First-principles data

r²SCAN+rVV10 run on W(110) (clean surface), reaction HfCl4 → HfCl3* + Cl* at a full inhibitor layer of trimethoxy(propyl)silane (bound by Si(nPr)(OMe)3 → SiC5H13O2* + CH2O* + ½ H2; 2.0 per nm²), 1.48 nm² surface unit cell (remark: not checked against measurements; a lower path may exist; the inhibitors move aside, over an unknown barrier; the top may be a constrained point on the way into the layer) finished: ΔETS (vs. separated reactants) = -0.46 eV, increase in TS energy caused by the inhibitor, relative to the uninhibited surface, each at its best site = 2.56 eV
r²SCAN on HSE06 geometries run on monoclinic zirconium dioxide [P21/c], interstitial nitrogen (N_i), charge +2, spin 1/2, about C1 symmetry, nucleus: Zr with 7 O at 2.04 to 2.46 Å, 3.3 Å from the atom with the most spin (remark: the isotropic part is numerically unsure by about 3 MHz; the isotropic part lacks core polarization; in a test radical the isotropic part was over 25% off the all-electron value) finished: ⁹¹Zr Fermi contact term A_iso = -7.36 MHz